Computed values

Formula; Space group; Functional; LTC in the direction of easiest heat flow at room temperature from the phonon Boltzmann equation at the r2SCAN level [W m-1 K-1]
rhombohedral BiAlO3; R3c; r²SCAN; 5.09